{"formula": "TiSi (titanium monosilicide)", "sg": "No. 62", "case": "phosphorus in an interstitial position, p(P2) = 1 bar, compound formation neglected", "xc": "r2SCAN", "remark": "not checked against measurements", "log10 of the equilibrium concentration of dissolved P in atoms per host atom at 100 °C": -33.8, "log10 of the equilibrium concentration of dissolved P in atoms per host atom at 400 °C": -21.0, "log10 of the equilibrium concentration of dissolved P in atoms per host atom at 800 °C": -14.9}